Calculated properties

When the etch step (*O)3Si(SH) + HF(g) + H2O(g) → (*O)3SiF + H2O(g) + H2S(g) (HF replacing SH, with H2O as the proton's relay) on α-cristobalite SiO2(101) slab terminated by 4.9 single Si–OH groups per nm² of surface (1.63 nm² cell) is calculated with HSE06-D3(BJ)//r²SCAN+rVV10 with a CCSD(T) cluster correction (remark: not checked against measurements), the co-adsorption energy of both molecules before reaction (negative if bound) is -1.19 eV.